DFT results

Calculations on a (100) slab of trirutile VTa2O6 with r2SCAN+U yield a surface formation energy of 1.38 J/m2. Calculations on the (11-22) surface of Zr2O (P312) with DFT (r2SCAN) yield a surface formation energy of 1.69 J/m2. With DFT (r2SCAN), we obtain for the (10-10) surface of Ni31Si12 (P321) (no spin) a surface formation energy of 2.14 J/m2. With DFT (r2SCAN), we obtain for a (010) slab of Sn4Y5 (Pnma, No. 62) a surface formation energy of 0.97 J/m2.